Computed values

With HSE03+SOC, we obtain for Sn$_3$HfO$_8$ (C2/m, monoclinic) (in the unit cell of Sn$_3$GeO$_8$) a calculated E$_{gap}$ of 4.43 eV. With rev-vdW-DF2, we obtain for 4H-tin(IV) sulfide (strained +1.12% in shear between [1$\bar{1}$00] and [0001]) a strain energy of 0.089 meV atom⁻¹ and a shear stress component of 0.111 GPa. With hybrid DFT (HSE06), we obtain for Ti$_2$GeSi$_2$ (Immm, orthorhombic) (in the unit cell of Ti$_2$PtSi$_2$) a calculated E$_{gap}$ of 0.00 eV. Calculations on Zn$_3$Hg$_3$SeTe$_5$ (Pmm2, orthorhombic) with DFT-LDA (remark: doubtful: it includes the strain energy of another functional's geometry) yield a heat of formation of -0.27 eV/atom. Calculations on Ir2CuPt (Fm-3m) with PET-OMat-S (machine-learned potential) yield a heat of formation of 0.32 eV/atom. Calculations on VTiSiC$_3$ (P3m1, trigonal) with DFT (r2SCAN) yield an atomic volume of 11.6 Å³ per atom. Calculations on BaCuGe2 (R-3m) (on the lattice of BaPdGe2) with MGGAC (remark: doubtful: the average over energy may be far from the value at the Fermi level itself, and can even change the other way) yield a DOS within ~0.2 eV of E$_F$ of 0.448 states/eV per atom. With hybrid DFT (HSE06), we obtain for Bi$_2$O$_2$S (bismuth oxysulphide) (Pnnm, orthorhombic) a maximum first-shell S–neighbour separation r$_{max}$ of 3.914 Å. With r2SCAN+SOC, we obtain for PtCu$_2$ (Fm$\bar{3}$m, cubic) a DOS within ~0.2 eV of E$_F$ of 0.366 states/eV per atom. Calculations on NaBaAgGeSe$_4$ (I$\bar{4}$, tetragonal) with r2SCAN+rVV10 yield a heat of formation of -1.07 eV/atom. Calculations on Ag$_2$TiCrS$_4$ (P2/m, monoclinic) with r2SCAN+SOC (remark: doubtful) yield a DOS within ~0.2 eV of E$_F$ of 0.263 states/eV per atom, a maximum local spin moment of 2.855 Bohr magnetons and a max. abs. orbital moment on a single atom of 0.019 Bohr magnetons. With PET-OMat-S (machine-learned potential), we obtain for TaCo2As2 (P-3m1) a C44 of 46.78 GPa, a Poisson's ratio (Hill) of 0.370, an isotropic aggregate V$_P$ of 4.752 km/s, a polycrystalline transverse sound velocity of 2.158 km/s and a Debye temperature derived from elastic moduli of 292.8 K. With DFT (r2SCAN), we obtain for Ti$_4$Ru (R$\bar{3}$m, rhombohedral) a calculated E$_{gap}$ of 0.00 eV. Calculations on Y$_3$FeZn$_2$ (P4/mmm, tetragonal) with DFT (PBEsol) yield a polycrystalline transverse sound velocity of 2.219 km/s and a Debye temperature derived from elastic moduli of 268.9 K. With rigid-ion Morse (force field), we obtain for SnGe$_2$O$_6$ (P$\bar{3}$1m, trigonal) a shear modulus (VRH average) of 136.6 GPa, a Young's modulus (Voigt–Reuss–Hill average) of 344.0 GPa, a C11 of 454.5 GPa, a C12 of 163.6 GPa, a C13 of 142.8 GPa and a C33 of 354.0 GPa. Calculations on Be$_3$CdSeTe$_3$ (R3m, rhombohedral) (in the unit cell of Be$_3$ZnSeTe$_3$) with DFT (PBEsol) (remark: doubtful) yield an ε(0) of 9.8. Calculations on In$_2$Ga$_2$Sb$_3$As (C2, monoclinic) with PET-MAD-S 1.6 (machine-learned potential) yield a heat of formation of -0.26 eV/atom. Calculations on NiNb (P21/m) with DFT (PBEsol) (remark: without LO-TO splitting) yield a highest phonon wavenumber at q = 0 (without LO–TO splitting) of 253 cm⁻¹. With DFT-LDA, we obtain for InSbSSe2 (P3m1) (remark: without LO-TO splitting) a highest phonon wavenumber at q = 0 (without LO–TO splitting) of 226 cm⁻¹. With DFT (r2SCAN), we obtain for δ-gallia (pressure: 4.5 GPa) (remark: without LO-TO splitting) a highest phonon wavenumber at q = 0 (without LO–TO splitting) of 743 cm⁻¹. Experiment gives Ga2O3 (β, C2/m) at ambient pressure a highest zone-centre phonon of 766.7 cm⁻¹ (298 K, Ag(10), highest Raman-active mode). With DFT (r2SCAN), we obtain for ScHf$_2$N (Cmmm, orthorhombic) a λ of 0.416 and an electron mean free path at 300 K of 4.636 nm. Calculations on TiZrCN (R3m, rhombohedral) with DFT (r2SCAN) yield an ab-plane ρ × λ of 10.06 10⁻¹⁶ Ω m² and a ρ × λ parallel to the c axis of 9.502 10⁻¹⁶ Ω m². Calculations on InAl$_3$Sb$_2$As$_2$ (Cm, monoclinic) with SCAN+rVV10 (remark: doubtful: the gap is so narrow that the bands may be inverted) yield a hole effective mass (harmonic mean over directions) of 0.157 mₑ. Calculations on ZrMoCN (P$\bar{6}$, hexagonal) with MACE-MPA-0 (machine-learned potential) yield a lowest Γ-point phonon frequency excluding acoustic modes (imaginary reported as negative) of -38.19 cm⁻¹.